{"formula": "In3AlAs2Sb2", "sg": "Cmm2", "xc": "DFT (PBEsol)", "calculated VBM–CBM gap [eV]": 0.00}
{"formula": "Y2SeO5", "sg": "Aem2", "case": "on the lattice of Bi2SeO5", "xc": "HSE06+D3(BJ)", "calculated VBM–CBM gap [eV]": 5.51}
{"formula": "LaPt2Ge2", "sg": "I4/mmm", "xc": "HISS+SOC", "calculated VBM–CBM gap [eV]": 0.00, "expt.": "LaPt2Ge2 (P21/c): band gap = 0 eV (a metal, no gap)"}
{"formula": "Ag4IrCu", "sg": "I422", "xc": "BEEF-vdW", "calculated VBM–CBM gap [eV]": 0.00}